Within DFT-LDA, Al₂CuPt₂ (P3m1, no. 156) is found to have a D(E) averaged from about 0.2 eV below to about 0.2 eV above E_F of 0.450 states/eV per atom.
Within DFT-LDA, PtRh₂Zn (Cmmm, no. 65) is found to have a D(E) averaged from about 0.2 eV below to about 0.2 eV above E_F of 0.925 states/eV per atom and a mean Fermi speed of 4.292 10⁵ m/s.
Within rMS-RPBEl, PdPt₇ (Fm3̄m, no. 225) is found to have a D(E) averaged from about 0.2 eV below to about 0.2 eV above E_F of 1.769 states/eV per atom.
CNTi₂W₂ (Imm2, no. 44) was studied in optB88-vdW, where its D(E) averaged from about 0.2 eV below to about 0.2 eV above E_F equals 0.668 states/eV per atom.
Within HSE06 hybrid DFT, RhV (P2/m, no. 10) (+2% biaxial strain in the (001) plane, other dimensions held) is found to have a D(E) averaged from about 0.2 eV below to about 0.2 eV above E_F of 0.443 states/eV per atom, a strain energy of 18.18 meV atom⁻¹ and a mean biaxial stress (tension positive) of 10.45 GPa.
Within HISS, PdGe2 (Pnnm) is found to have a D(E) averaged from about 0.2 eV below to about 0.2 eV above E_F of 0.267 states/eV per atom.
ordered Ta₀.₅Nb₀.₅W₀.₅Mo₁.₅ (Pm, no. 6) (on the lattice of TaNbWRu3) was studied in SG4, where its D(E) averaged from about 0.2 eV below to about 0.2 eV above E_F equals 0.496 states/eV per atom.
Within HSE06 hybrid DFT, Au2PdCuIn2 (P-4m2) is found to have a D(E) averaged from about 0.2 eV below to about 0.2 eV above E_F of 0.297 states/eV per atom, an elastic modulus C11 of 80.67 GPa, an elastic modulus C12 of 93.75 GPa, an elastic modulus C13 of 91.19 GPa, an elastic modulus C33 of 115.7 GPa and an elastic modulus C44 of 30.64 GPa.